{"compound": "Ba2Zn", "space_group": "I4/mmm", "method": "DFT (r2SCAN)", "superconducting temperature at other mu star (0.10) [K]": 0.92, "superconducting temperature at other mu star (0.16) [K]": 0.26}
{"compound": "Zr6RuSb2", "space_group": "P-62m", "method": "DFT (r2SCAN)", "superconducting temperature at other mu star (0.10) [K]": 8.5, "superconducting temperature at other mu star (0.16) [K]": 5.6}
{"compound": "MoN", "space_group": "P63/mmc", "method": "DFT (r2SCAN)", "superconducting temperature at other mu star (0.10) [K]": 12, "superconducting temperature at other mu star (0.16) [K]": 6.6}
{"compound": "Co3Al3Si4", "space_group": "Im-3m", "method": "DFT (r2SCAN)", "superconducting temperature at other mu star (0.10) [K]": 0.14, "superconducting temperature at other mu star (0.16) [K]": 0.00}
{"compound": "C14 LuMg2", "space_group": "P63/mmc", "method": "DFT (r2SCAN)", "superconducting temperature at other mu star (0.10) [K]": 0.12, "superconducting temperature at other mu star (0.16) [K]": 0.00}
{"compound": "Sc2HfAl9", "space_group": "P4/mmm", "method": "PBEsol + SOC", "superconducting temperature at other mu star (0.10) [K]": 0.00, "superconducting temperature at other mu star (0.16) [K]": 0.00}
{"compound": "β-ZrSi", "space_group": "Cmcm", "method": "DFT (r2SCAN)", "superconducting temperature at other mu star (0.10) [K]": 0.00, "superconducting temperature at other mu star (0.16) [K]": 0.00}
{"compound": "Zr3ZnN", "space_group": "Cmcm", "method": "DFT (r2SCAN)", "superconducting temperature at other mu star (0.10) [K]": 2.5, "superconducting temperature at other mu star (0.16) [K]": 0.84}
{"compound": "Y5Ru2", "space_group": "C2/c", "method": "DFT (r2SCAN)", "superconducting temperature at other mu star (0.10) [K]": 1.4, "superconducting temperature at other mu star (0.16) [K]": 0.40}
{"compound": "Sc3TlB", "space_group": "Pm-3m", "method": "DFT (r2SCAN)", "superconducting temperature at other mu star (0.10) [K]": 4.5, "superconducting temperature at other mu star (0.16) [K]": 1.9}
{"compound": "TiAl3-type Pd3In", "space_group": "I4/mmm", "method": "DFT (r2SCAN)", "superconducting temperature at other mu star (0.10) [K]": 0.00, "superconducting temperature at other mu star (0.16) [K]": 0.00}
{"compound": "Y3Ir2In3", "space_group": "P-62m", "method": "DFT (r2SCAN)", "superconducting temperature at other mu star (0.10) [K]": 2.5, "superconducting temperature at other mu star (0.16) [K]": 1.2}
{"compound": "ScTe4", "space_group": "P4/mcc", "method": "PBEsol + SOC", "superconducting temperature at other mu star (0.10) [K]": 0.62, "superconducting temperature at other mu star (0.16) [K]": 0.11}
{"compound": "LaRh2Sn2", "space_group": "P4/nmm", "method": "DFT (r2SCAN)", "superconducting temperature at other mu star (0.10) [K]": 1.6, "superconducting temperature at other mu star (0.16) [K]": 0.57}
{"compound": "C14 Laves phase YbCd2", "method": "DFT (r2SCAN)", "superconducting temperature at other mu star (0.10) [K]": 0.00, "superconducting temperature at other mu star (0.16) [K]": 0.00}
{"compound": "Hf2N", "space_group": "P-3m1", "method": "DFT (r2SCAN)", "superconducting temperature at other mu star (0.10) [K]": 4.0, "superconducting temperature at other mu star (0.16) [K]": 1.7}